First-principles data

Formula; Symmetry; Method; Remark; Result
Lu2Y5Ni2(1 0 0) surface; C2/c; RPBE; on (100), next to Y; "RPBE energy barrier for dissociative chemisorption of CH4(g) 0.77 eV; ETS for CH4 dissociation in RPBE 0.77 eV; RPBE dissociative adsorption energy of CH4 (adjacent fragments) -0.78 eV"
PaNiRhGa2(1 1 2) surface; P4/nmm; RPBE; on (112), C next to Pa, H to Pa and Rh; "RPBE energy barrier for dissociative chemisorption of CH4(g) 1.01 eV; ETS for CH4 dissociation in RPBE 1.01 eV; RPBE dissociative adsorption energy of CH4 (adjacent fragments) 0.42 eV"
Zn12ScZrTi4O7N11(0 1 0) surface; Pc; RPBE; on (010), C next to Zr, H to O and Zr; "RPBE energy barrier for dissociative chemisorption of CH4(g) 0.58 eV; ΔE‡(CH4* dissociation, RPBE) 0.77 eV; ETS for CH4 dissociation in RPBE 0.58 eV"
SrO(01-12) surface; P-3m1; RPBE; on (01−12), C next to Sr, H to O and Sr; "RPBE energy barrier for dissociative chemisorption of CH4(g) 0.56 eV; ETS for CH4 dissociation in RPBE 0.56 eV"
YTcN2(1 0 3) surface; Pnma; RPBE; on (103), next to Tc; "RPBE energy barrier for dissociative chemisorption of CH4(g) 0.60 eV; ETS for CH4 dissociation in RPBE 0.60 eV; RPBE dissociative adsorption energy of CH4 (adjacent fragments) -0.17 eV"
Mo10Ru15Ir14Zn21(0 0 1) surface; C2/m; RPBE; on the second side of (001), nearest to Ru; "RPBE energy barrier for dissociative chemisorption of CH4(g) 0.98 eV; ETS for CH4 dissociation in RPBE 0.98 eV; RPBE dissociative adsorption energy of CH4 (adjacent fragments) 0.79 eV"